Crystal, Case, Functional, Remark, Result
bare W(110), "reaction Zr(NMe2)4 → C8H23N4Zr* + H* (by C-H scission; Zr(NMe2)4 = tetrakis(dimethylamido)zirconium) at a full inhibitor layer of acetic acid (bound by AcOH → C2H3O2* + ½ H2; 7.4 per nm²), 1.48 nm² cell", r2SCAN+rVV10, "not checked against measurements; the inhibitors move aside, over an unknown barrier", "transition-state level, with the zero of energy at the separated reactants 1.99 eV; surface reaction barrier starting from the adsorbed state 2.60 eV; transition-state energy difference between the inhibited and uninhibited surfaces (inhibited − uninhibited, each at its best site) 5.77 eV; E(adsorbed products) − E(separated reactants) 0.85 eV"
Ruddlesden-Popper Sr3Ti2O7 with Ti-site Hf substitution (x = 2/2 per formula unit), "lowest arrangement found, stress-free, space group Cc, the ideal Ruddlesden-Popper cell's axes a ≤ b", PBEsol on r2SCAN+rVV10 geometries, not checked against measurements, "avg. Hf Born effective charge (BEC, aa component) 5.70 e; site-averaged b-axis Born effective charge of hafnium 5.70 e; mean Hf Born charge Z* parallel to the c axis 5.59 e; avg. O Born effective charge (BEC, aa component) -2.78 e; site-averaged b-axis Born effective charge of oxygen -2.78 e; mean O Born charge Z* parallel to the c axis -2.73 e"
gas-phase dissociative ionization e⁻ + GaMe2(OSiH3) → GaMe(OSiH3)⁺ + CH3 + 2 e⁻, -, r2SCAN-D4//ωB97X-D3(BJ), not checked against measurements, thermochemical reaction threshold ΔE(0 K) 9.70 eV
CO2 adsorbed on amorphous Al2O3 with 7.2 OH per nm², "coverage 0.90 per nm², intact", RPBE-D3//r2SCAN+rVV10, "not checked against measurements; one small patch, and a learned potential made the glass; the surface is metastable, as it has a lower form; at best metastable, as a reacted form is lower in r2SCAN+rVV10", "adsorption energy, defined as E(adsorbate/surface) − E(surface) − E(free adsorbate) -0.42 eV"
perovskite NaTaO3, "(001) film at -2% biaxial strain, space group Pnma", LDA, not checked against measurements, energy of the strained cell relative to the stress-free cell 47.8 meV per formula unit; mean in-plane stress (positive for tension) -6.6 GPa
"O vacancy near the interface between amorphous HfO2 and monolayer WSe2, HfO2 on top", "at a depth of 4.2 Å in amorphous HfO2 from interface 2, 3-fold coordinated by Hf", HISS, one site in one model; one charge is only metastable; a nearby site is lower; a lower state of another sort isn't counted; not converged with the cell's size; a lower structure may be missing; the same calculation in HSE06 missed its lab check, energy separation from the monolayer WSe2 VBM up to the (+2/0) transition level 1.86 eV
"Mo(CO)2(ads) → Mo(CO)(ads) + CO(ads) on N-covered Mo(110), initial N coverage 10.7 atoms nm⁻²", 1.12 nm² of surface per periodic cell, r2SCAN+rVV10//rev-vdW-DF2, "the same calculation in rev-vdW-DF2 missed its lab check on clean surfaces' barriers; the layer has a lower arrangement that the search missed; the barrier may be too high, as the path starts above the reactants' lowest state; the surface itself rearranges; the layer rearranges into a higher form than its reference, and a lower one may exist; the clean surface's value is doubtful", "transition-state destabilisation relative to the clean surface, both energies referenced to the gas (positive = less stable) 2.92 eV"
the reaction Ti(CH3CH(CH3)O)2(NH2)* → Ti(CH3CH(CH3)O)(NH2)* + CH3CH(CH3)O* on N/Ti-terminated TiN(100), -, rev-vdW-DF2, this method missed its lab check, activation energy from the adsorbed reactant 1.44 eV